DFT results

monoclinic Hf₃Nb₃TiC₇ in No. 8, neutral missing Hf atom (site 1 of 3), 42-atom host supercell
functional: r2SCAN
average outward movement of the atoms coordinating the defect site: 0.103 Å
maximum displacement of a host atom from its unrelaxed position: 0.108 Å